* rutile phase of TiO2, (001) film strained 50% of the way to the lattice of SnO2, space group I-4: DD-PBE0 on r2SCAN+rVV10 geometries (remark: not checked against measurements; its symmetry isn't settled) theoretical band gap 3.12 eV
* polar Pca2₁ HfO2 with cation-site fractions of 3.12% Ba and 6.25% Nb, stress-free, one quasi-random Hf29Nb2BaO64 cell: HSE06 (remark: not checked against measurements) theoretical band gap (counting any defect levels) 4.44 eV
* zinc blende GaN with Mg on 4.17% of the cation sites and Ti on 4.17% of the cation sites, stress-free, one quasi-random Ga44Mg2Ti2N48 cell: r2SCAN+rVV10 (remark: the same calculation in HSE06 missed its lab check) theoretical band gap (counting any defect levels) 2.04 eV
* wurtzite-type AlN with lithium substituted on 2.08% and hafnium on 4.17% of the cation sites, stress-free, one quasi-random Al45Hf2LiN48 cell: LDA (remark: the same calculation in HSE06 missed its lab check) theoretical band gap (counting any defect levels) 3.26 eV
* layered hexagonal Al0.67Sc0.33N alloyed with La (8.33% of the cation sublattice), flat layers imposed, clamped to the wurtzite phase's (0001) plane at +3% biaxial strain, one quasi-random Al28Sc16La4N48 cell: HSE06 on r2SCAN+rVV10 geometries (remark: this method missed its lab check) theoretical band gap (counting any defect levels) 2.16 eV
* ZrO2 + 6.25 at.% Sc (cation basis), orthorhombic Pbca, antipolar, with 1.56% of O sites empty to balance the dopant charge, clamped to the polar phase's (001) plane at +1% biaxial strain, in its own lowest orientation, one quasi-random Zr30Sc2O63 cell: HSE06 on r2SCAN+rVV10 geometries (remark: not checked against measurements) theoretical band gap (counting any defect levels) 5.00 eV
* t-phase Hf0.5Zr0.5O2 (P42/nmc) with 6.25% Er (cation-site basis) and 1.56% compensating O vacancies (O-site basis), clamped to the polar phase's (001) plane at -2% biaxial strain, in its own lowest orientation, one quasi-random Hf15Zr15Er2O63 cell: HSE06 on r2SCAN+rVV10 geometries (remark: not checked against measurements; 4f levels left out) theoretical band gap (counting any defect levels) 5.70 eV
* perovskite-phase SrHfO3, (111) film at -2% biaxial strain, space group P21/c: HSE06 on r2SCAN+rVV10 geometries (remark: not checked against measurements) theoretical band gap 5.86 eV
* Be-doped rock-salt MgO (2 Be replacing Mg in 16 formula units), one quasi-random cell, (111) film at -1% biaxial strain, space group P1: PBEsol (remark: not checked against measurements) theoretical band gap 4.60 eV
* TiO2:Bi,H (rutile, 1 Bi_Ti + 1 H_i in 8 f.u.), lowest arrangement found, stress-free, space group P1: PBEsol (remark: not checked against measurements) theoretical band gap 1.85 eV
* polar orthorhombic (Pca21) Hf0.5Zr0.5O2, (011) film at -2% biaxial strain, one quasi-random Hf16Zr16O64 cell: PBEsol (remark: not checked against measurements) theoretical band gap 4.01 eV
* (Ca, Si) co-doped layered hexagonal AlN with 8.33% Ca and 8.33% Si on the cation sites, layers held flat, clamped to the wurtzite phase's (0001) plane at -3% biaxial strain, one quasi-random Al40Ca4Si4N48 cell: r2SCAN+rVV10 (remark: the same calculation in HSE06 missed its lab check) theoretical band gap (counting any defect levels) 2.51 eV